First-principles data

According to BLYP, the (100) surface plane of orthorhombic NiPt2Ta (Pmmn) (t_film = 6.6 Å) has a density of states within about 0.2 eV of the Fermi level of 0.427 states/eV per atom.